{"compound": "SrRh2Al2", "space_group": "P4/nmm", "method": "PBEsol", "calculated energy band gap [eV]": 0.00}
{"compound": "vanadium niobium oxide (VNbO4)", "space_group": "P2/c", "system": "(001) facet, 7.5 Å slab", "method": "r2SCAN", "surface energy per unit area [J/m^2]": 1.49}
{"compound": "La4Ir4Zn3Pd", "space_group": "P2/m", "method": "PBEsol", "K_0 [GPa]": 133}
{"compound": "Al2B3N6Sc", "space_group": "Cm", "system": "Ge dopant on an Al site (site 2 of 2), 1 out of 6", "method": "HSE06", "calculated largest E_g near the Fermi energy [eV]": 2.782, "calculated HOMO-LUMO gap [eV]": 1.223, "total spin moment m_s of the cell [μ_B]": 1, "highest spin magnetic moment among all atomic sites [μ_B]": 0.186}
{"compound": "L10 FeNi", "system": "Al dopant on a Fe site, 1 out of 16", "method": "r2SCAN", "substitution energy [eV]": -0.84}
{"compound": "lanthanum palladium gallium silicide (LaPdGa2Si)", "space_group": "Imm2", "system": "(100) facet, 12.5 Å slab", "method": "r2SCAN+SOC", "surface energy per unit area [J/m^2]": 1.19}
{"compound": "Zn7SSe6", "space_group": "Imm2", "system": "neutral Zn vacancy (site 4 of 4), 28-atom cell", "method": "rev-vdW-DF2", "remark": "doubtful", "total spin moment m_s of the cell [μ_B]": 0.201, "highest spin magnetic moment among all atomic sites [μ_B]": 0.056}
{"compound": "Hf-Cu-Zn compound Hf4CuZn", "space_group": "P4/mcc", "system": "(101) facet, 3.9 Å slab", "method": "HSE06", "remark": "doubtful: it includes the strain energy of another functional's geometry", "surface energy per unit area [J/m^2]": 1.84}
{"compound": "barium ruthenium aluminum oxide (Ba2RuAlO6)", "space_group": "R-3m", "method": "r2SCAN", "remark": "not the ground state", "highest spin magnetic moment among all atomic sites [μ_B]": 1.710}
{"compound": "Al4AsIn2N5", "space_group": "P3m1", "method": "PBEsol", "calculated HOMO-LUMO gap [eV]": 0.000}
{"compound": "niobium molybdenum selenide (Nb2MoSe6)", "space_group": "C2/m", "method": "LDA", "remark": "doubtful: it includes the strain energy of another functional's geometry", "heat of formation [eV/atom]": -0.74}
{"compound": "Ca-Pt-Pd-In compound CaPtPdIn", "space_group": "F-43m", "system": "(110) facet, 7.1 Å slab", "method": "r2SCAN+SOC", "near-Fermi-level density of states (DOS, window half-width ≈ 0.2 eV) [states/eV per atom]": 0.406}
{"compound": "hafnium indium antimonide (Hf6In5Sb)", "space_group": "Cmmm", "system": "(010) facet, 13.2 Å slab", "method": "PET-OMat-S (machine-learned potential)", "surface energy per unit area [J/m^2]": 1.14}
{"compound": "Sc6In2O", "space_group": "Fm-3m", "system": "(111) surface, 20.5 Å film", "method": "HSE06", "work function Φ [eV]": 3.91}
{"compound": "HgS2SeZn2", "space_group": "R3m", "system": "(11-20) facet, 5.9 Å slab", "method": "r2SCAN+D3(BJ)", "VBM depth below vacuum [eV]": 6.08}
{"compound": "Sc-Zn-Ga compound Sc3Zn2Ga", "space_group": "P-3m1", "system": "(11-20) facet, 9.3 Å slab", "method": "r2SCAN", "near-Fermi-level density of states (DOS, window half-width ≈ 0.2 eV) [states/eV per atom]": 0.945}